Computed values

r²SCAN+rVV10 predicts that B2 EuSe has an absorption of a small sphere in water (400 to 700 nm) of 6.4 μm²/μm³ and an absorption of a small sphere in water (700 to 1350 nm) of 6.8 μm²/μm³.

DFT (r2SCAN) predicts that LaPd2In3 (P6/mmm) has an electrons per atom (filled shells, In 5s) of 1.0, a band centre from the Fermi level (filled shells, In 5s) of -6.18 eV, an electrons per atom (filled shells, In 5p) of 2.2 and a band centre from the Fermi level (filled shells, In 5p) of -3.00 eV.

r²SCAN+U gives vistepite (Mn₄SnH₂Si₄B₂O₁₈) a Curie Weiss temperature of -19 K.

r²SCAN+U gives Ni2 O8 P2 Sr1 (R3̄) an electron density of states mass of 35 m_e, an effective density of conduction states at 300 K of 5.1e+21 per cm³, a distance to the next conduction band of its spin of 0.00 eV, a hole mass of 6.4 m_e, a hole density of states mass of 14 m_e and an effective density of valence states at 300 K of 1.3e+21 per cm³.

DFT (r2SCAN) predicts that Ge1 Pd9 Zr2 (P4/mmm) has a plasma frequency of 2.16 eV, a rms Fermi velocity of 3.81 ×10⁵ m/s, a resistivity times mean free path of 43.4 ×10⁻¹⁶ Ω m², a lowest plasma frequency of 1.24 eV, a highest plasma frequency of 2.49 eV and a resistivity times mean free path along best axis of 32.8 ×10⁻¹⁶ Ω m².

DFT (r2SCAN) predicts that Cu3 Sc3 Zr2 (Immm) has an interband ε2 (0.5 eV) of 78, an interband ε2 (0.75 eV) of 48, an interband ε2 (1 eV) of 35, an interband ε2 (1.25 eV) of 24, an interband ε2 (1.5 eV) of 21 and an interband ε2 (2 eV) of 17.

DFT (r2SCAN) gives Cu1 P1 Pd1 (F4̄3m) a states at the Fermi level per eV per atom of its element (Pd 4d) of 0.44, a states at the Fermi level per eV per atom of its element (Cu 3d) of 0.19 and a states at the Fermi level per eV per atom of its element (P 3p) of 0.59.

DFT (r2SCAN) gives Cs3Y2(NH2)9 (R-3c) an energy above hull of 0.0 meV/atom, a cohesive energy of 3.58 eV/atom and a density of 3.07 g/cm³.

DFT (r2SCAN) gives Ag7Hf6F31 (R-3) a bulk modulus of 92 GPa.

DFT (r2SCAN) gives Ag1 Mg11 Y1 (C2/m) an energy of formation of -0.07 eV per atom.

r²SCAN+rVV10 shifted to the HSE06 gap predicts that Cd1 Cs1 H1 Se2 (Cmme) has a refractive index at long wavelengths of 2.29, an electronic permittivity of 5.22, a refractive index at 589 nm of 2.42, a birefringence at long wavelengths of 0.176, a birefringence at 589 nm of 0.201 and a Abbe number of 12.

DFT (r2SCAN) gives LuCmN₂ (R3̄m) an energy of formation of -1.78 eV per atom.